Calculated properties

Crystal	Space group	System	Method	Remark	Result
fluorine-on-oxygen substitutional defect in amorphous indium-gallium-zinc oxide (In:Ga:Zn molar ratio of 2:3:1)	-	O site with bond lengths of 1.95, 2.12 Å (O–Ga) and 2.13, 2.30 Å (O–In) before defect formation, εF at the CBM, μ = ½E(F₂) and ½E(O₂)	DD-PBE0	a learned potential made the glass; not checked against measurements; one site in one model	E_form, charge state +1 -0.26 eV; E_form, charge state -1 -0.12 eV
Mg-doped polar orthorhombic ZrO₂ (Pca2₁) with Mg on 3.12% of cation sites and charge-compensating vacancies on 1.56% of O sites	-	single-domain (111) epitaxial film at 0% in-plane biaxial strain, single Zr₃₁MgO₆₃ SQS, 1 ∥ long axis, 3 ∥ polarization defined relative to the fluorite phase	PBEsol	not checked against measurements	second-order elastic constant C11 344 GPa; second-order elastic constant C22 363 GPa; second-order elastic constant C33 361 GPa; second-order elastic constant C23 123 GPa; second-order elastic constant C13 108 GPa; second-order elastic constant C12 136 GPa
H incorporated interstitially just under the mixed Co–Si termination of CoSi₂(110)	-	most stable subsurface site within 2.15 Å of the surface, 1.2 H per nm²	r2SCAN+rVV10 on rescaled rev-vdW-DF2 geometries	the same calculation in rev-vdW-DF2 missed its lab check on pure metals	H solution energy relative to half a gas-phase H₂ molecule (negative if exothermic) 0.81 eV; energy difference ΔE with respect to H at the surface adsorption site 1.17 eV
theta-TaN	P-6m2	H migration by the interstitial mechanism, path: the lowest for long-range travel along one line	PBEsol	a doubtful electronic state; not checked against measurements	Em(ΔV/V0 = -1.5%, hydrostatic strain) 1.524 eV; Em(ΔV/V0 = +1.5%, hydrostatic strain) 1.548 eV; migration energy at -2% biaxial strain in the (001) plane 1.319 eV; migration energy at +2% biaxial strain in the (001) plane 1.706 eV; lowest migration barrier over all orientations with uniaxial stress along [100] giving -1% strain 1.486 eV; lowest migration barrier over all orientations with uniaxial stress along [100] giving +1% strain 1.537 eV
3C-SiC (F-43m) at a substitutional N doping level of 7.6×10²⁰/cm³ (1.56% of C sites)	-	neutral dopants arranged periodically, fixed undoped r2SCAN cell, without spin-orbit interaction	LAK on r2SCAN geometries	not checked against measurements	computed energy gap of the pure host crystal 2.134 eV
protonolysis reaction SiH₂Cl₂(g) + CH₃OH(g) → SiHCl₂OCH₃(g) + H₂(g)	-	-	ωB97X-D3(BJ)	-	S(products) − S(reactants) at 298 K and 1 bar -40.2 J/(mol K); ΔZPE of reaction -16.8 kJ mol⁻¹
unsupported 8-cation-layer (111) slab cleaved from ferroelectric o-Hf₀.₅Zr₀.₅O₂ (Pca21)	-	P ∥ c, alt. Hf/Zr planes, F⁻ ads. on (+) face, O swapped for F on (−) face, 1 each per 45 Å²	one-shot HSE06 on r2SCAN+rVV10 orbitals and geometries	not checked against measurements; the k-mesh can miss a band edge	Eea relative to the bulk conduction-band edge (positively polarised face) 2.74 eV; electron affinity from the bulk CBM at the negative polar surface 2.03 eV
one Ir adatom on free-standing monolayer h-BN with a tetravacancy (one N and its three neighbours removed) whose 6 rim atoms each hold one H	-	-	HSE06+rVV10 on r2SCAN+rVV10 geometries	the same calculation in r2SCAN+rVV10 missed its lab check; a lower state that displaces an atom of the sheet isn't counted	E_ads at the most favorable site, referenced to the isolated atom, positive for binding 1.15 eV; energy at the most stable site relative to an adatom on the pristine sheet -0.25 eV
α-quartz SiO₂	-	Zr-vacancy pair (Zr(Si)–Va(Si)), charge -1, spin 1/2, about C1 symmetry, nucleus: Si with 4 O at 1.61 to 1.62 Å, 4.15 Å from the atom with the most spin	PBEsol on HSE06 geometries	-	net spin within the atom's Voronoi cell 0.000 electrons
reaction Al(C2H5)(Cp)* → Al(C2H5)* + (Cp)* on Al/Ni-terminated NiAl(110)	-	-	harmonic transition-state theory on RPBE//rev-vdW-DF2	no saddle was found on the path	log10 of the forward rate constant in s⁻¹ at 200 °C 8.1; log10 of the forward rate constant in s⁻¹ at 300 °C 9.0; log10 of the forward rate constant in s⁻¹ at 400 °C 9.6; log10(k_rev/s⁻¹) at 300 °C, per site at unit coverages 10.4
oxidation of the Si–H bond in SiHF₂-H by H₂O₂ in aqueous solution	-	3 extra explicit H2O, [etchant] = 1 M, multistep oxidation pathway	PBE0-D3(BJ)/SMD//B3LYP-D4	this method missed its lab check	free energy of the pre-reaction complex with respect to the isolated reactants at 25 °C 23.7 kJ mol⁻¹; first transition-state free energy with respect to infinitely separated reactants (silicon–oxygen bond formation and hydrogen transfer, 25 °C) 31.7 kJ mol⁻¹; ΔG of the adduct intermediate with respect to the separate reactants at 25 °C 27.2 kJ mol⁻¹; Gibbs energy of the second transition state relative to the separated reactants (Si-O forms, H-O forms, Si-H breaks, O-O breaks and H transfer, 25 °C) 68.7 kJ/mol; Gibbs energy ΔG of the post-reactive complex relative to the reactants at infinite separation (25 °C) -437.7 kJ mol⁻¹
chlorine abstraction from CpTiCl3* by Al(CH₃)₂Cl* to yield CpTiCl2* and Al(CH₃)₂Cl₂* on the Al-terminated (110) surface of γ-TiAl	-	-	harmonic transition-state theory on rev-vdW-DF2	this method missed its lab check on barriers; the program warned about an electronic state; only an estimate, as no saddle converged; further bonds break past the saddle	log10(k_rev/s⁻¹) at 300 °C, per site at unit coverages 2.9
amorphous InGaZnO₄ quenched at 270 K/ps	-	O atom (neighbours Ga at 1.80 Å (which has 4 O), Ga at 1.91 Å (5 O), In at 2.18 Å (5 O); 1.93 Å from the defect) at an O vacancy (charge +2; the missing O was bonded to 1 In, 2 Ga and 1 Zn; nearest metals Ga at 2.1 Å, In at 2.2 Å, Ga at 2.3 Å, Zn at 2.4 Å and Ga at 3.6 Å)	r2SCAN	not checked against measurements; a learned potential made the glass; without the cell's charged background, about 0.2 eV higher per unit of positive charge; with the core hole its sign may differ	initial-state contribution to the O 1s binding energy shift from the average over O atoms in the defect-free film 0.86 eV; ΔEB(O 1s, initial state) with respect to the same site in the defect-free cell 0.96 eV
polar orthorhombic (Pca21) HfO2 with Sr on 6.25% of the cation sites and compensating vacancies on 3.12% of the O sites	-	(001) film at 0% biaxial strain, one quasi-random Hf30Sr2O62 cell, single domain, axis 1 the long one and 3 along the polarization as counted from fluorite	r2SCAN	not checked against measurements	piezoelectric tensor component e33 -1.26 C/m2; piezoelectric tensor component e31 -1.58 C/m2; piezoelectric tensor component e32 -1.65 C/m2; piezoelectric tensor component e15 -0.39 C/m2; piezoelectric tensor component e24 0.44 C/m2
AlMe3 adsorbed on Si0.5Ge0.5(100)-(2×1), with one Cl on each dimer atom	-	coverage 0.82 per nm², reacted: split into AlC2H6Cl (with Cl from the surface, on Cl) and CH3 (on Si), 1 Al-C bond opened	RPBE-D3//r2SCAN+rVV10	not checked against measurements; one random arrangement of the alloy; counts from the monomer, though the vapour can be largely dimers; other products may be lower	reaction energy for chemisorption from the gas, with reaction at the surface (negative = exothermic) -1.30 eV
gas-phase reaction AsH2(tBu) + HF → AsH2F + isobutane	-	-	transition-state theory on PBE0-D3(BJ)	not checked against measurements; the barrier from the reactants' complex may be much higher	log10 of the reaction frequency per molecule (s⁻¹) in 100 Pa of co-reactant at 200 °C -21.1; log10 of the reaction frequency per molecule (s⁻¹) in 100 Pa of co-reactant at 300 °C -16.9; log10 of the reaction frequency per molecule (s⁻¹) in 100 Pa of co-reactant at 400 °C -13.9